Simulation summary

When MoOF4 adsorbed on a full inhibitor layer of acetic acid (bound by AcOH + OH* → C2H3O2* + H2O; 3.4 per nm²) on amorphous SiO$_2$ surface with an OH density of 4.1 nm⁻² (lateral cell area: 1.45 nm²) is calculated with transition-state theory on HSE06-D3(BJ)//r2SCAN+rVV10 (remark: not checked against measurements; one patch of a glass that a learned potential made; the slab has a lower form; with estimated vibrations), the Arrhenius desorption activation energy of the intact molecule at 400 °C is 0.99 eV, the log10[k$_{des}$,mol (s⁻¹)] at 250 °C is 8.4, the log10[k$_{des}$,mol (s⁻¹)] at 400 °C is 10.5 and the log10[k$_{des}$,mol (s⁻¹)] at 550 °C is 11.8.